Calculated properties

the L12 Al3Sc(111) / 4 atomic planes of hcp Ti(0001) / L12 Al3Sc(111) junction, listed from the bottom up, matched at 1:4:1 surface cells, strained by up to 1%, close-packed rows parallel, the two leads aligned by PBEsol (remark: the same calculation in r2SCAN missed its lab check; an idealized interface) -> ideal work of adhesion between the titanium layer and the Al3Sc above it 3.56 J m⁻²
the fcc Rh(001) / fcc Ir(001) junction, listed from the bottom up, strained by up to 0.6%, close-packed rows parallel by r2SCAN (remark: this method missed its lab check; an idealized interface) -> Rh/Ir work of adhesion, Rh lower and Ir upper 5.90 J m⁻²
bcc Mo(110) / Ca-terminated CrB-type CaSi(010) junction, bottom-to-top order, 15:6 surface-cell match, maximum strain 0.5%, 19° twist between close-packed rows of successive crystals by PBEsol (remark: the same calculation in r2SCAN missed its lab check; an idealized interface; a lower structure may exist) -> Wad of the Mo/CaSi interface with Mo below 1.71 J m⁻²
hcp Ru(0001) / C40 TaSi2(0001) junction, listed bottom to top, 3:1 surface-cell match, strain ≤ 1%, close-packed rows parallel by RPBE (remark: the same calculation in r2SCAN missed its lab check; an idealized interface) -> Wad of the Ru/TaSi2 interface with Ru below 4.58 J m⁻²